DFT results

We ran HSE06 + Boltzmann transport with a constant mean free path on CaAuGa in Pnma (r2SCAN structure, axes b < a < c) (remark: not checked against measurements) and found that its transverse orbital magnetoresistance ratio averaged over three axes for field times mean free path of 100 T nm is 2.6 %, its transverse orbital magnetoresistance ratio averaged over three axes for field times mean free path of 1000 T nm is 48 %, its ordinary (orbital) longitudinal magnetoresistance averaged over three axes at a field–mean-free-path product of 100 T nm is 1.2 % and its ordinary (orbital) longitudinal magnetoresistance averaged over three axes at a field–mean-free-path product of 1000 T nm is 21 %.
When gaseous PtF6 (name: platinum hexafluoride) is calculated with binary-encounter-Bethe (BEB) theory on Hartree-Fock orbitals with an ωB97M-V threshold (remark: not checked against measurements; its ionization threshold is unsure; Hartree-Fock's electronic state may differ from DFT's), the peak value of the total electron ionisation cross-section Q_ion is 8.91 Å² and the incident electron energy at maximum ionization cross section is 130 eV.